Simulation summary

- epsilon-Ag3Sn (100), 9.8 Å thick: r2SCAN+D3(BJ)+SOC electron work function 4.44 eV
- rhombohedral ordered Ga0.4Al0.6As (11-20) (No. 160), 4.1 Å thick: DFT (PBE) E_vac − E_VBM 5.46 eV
- InGa3As3Sb (Cm), (010) surface, 8.3 Å film: DFT (PBEsol) E_vac − E_VBM 4.90 eV
- orthorhombic NbW2 (010) (No. 69), 11.4 Å thick: MACE-MPA-0 (machine-learned potential) surface energy σ 2.99 J m-2
- tetragonal lutetium nickel borocarbide (No. 139): DFT (LDA) unit-cell parameter a 3.402 Å, length of lattice vector c 10.38 Å; vs observed: a = 3.462 Å (298 K)
- rhombohedral ordered InTe0.5Se0.5 (No. 160), nanosheet, 2L: PBE+D3 cleaving energy 0.30 J m-2
- rhombohedral Cd5SSe2Te2 (No. 160): DFT (PBEsol) (remark: doubtful: it includes the strain energy of another functional's geometry) ΔH_f -0.46 eV per atom
- monoclinic NiPd2Sb4 (No. 8): SevenNet-0 (machine-learned potential) average volume per atom 21.3 Å^3/atom
- monoclinic NbWTe4 (No. 8): rVV10 ΔH_f -0.17 eV per atom
- ilmenite LN: HSE06@PBE calculated widest gap in the density of states around E_F 5.872 eV, calculated HOMO-LUMO energy gap ΔE_HL 5.872 eV; vs observed: LiNbO3 (trigonal, R3c): band gap 4.0 eV
- monoclinic In4TeSSe2 (No. 8), nanosheet, 2L: PBE+D3(BJ) (remark: doubtful) E_vac − E_VBM 5.77 eV
- WMoP2Cl2 (P3m1): PBE+D3(BJ) unit-cell parameter a 3.123 Å, length of lattice vector c 12.35 Å
- Li3Au (Fm-3m), (110) surface, 13.2 Å film: DFT (PBE) density of electronic states g(E) within roughly 0.2 eV on either side of the Fermi level 0.350 states/eV per atom
- tetragonal NbSb5O6 (No. 139): DFT (PBEsol) calculated density 6.798 g cm⁻³, nearest-neighbor distance averaged over all atoms 2.186 Å, unit-cell parameter a 6.442 Å, length of lattice vector c 9.390 Å, avg. distance from Nb to its 4 NNs 2.002 Å, avg. distance from Sb to its 4 NNs 2.367 Å
- galena (lead(II) sulfide) (No. 225), (001) slab, 18.0 Å thick: PET-OMat-S (machine-learned potential) surface energy σ 0.15 J m-2
- rhombohedral CdHgSSe (No. 160), neutral missing selenium atom, relative to the pure elements, supercell of 28 atoms: PET-OMAD-S (machine-learned potential) formation energy 1.41 eV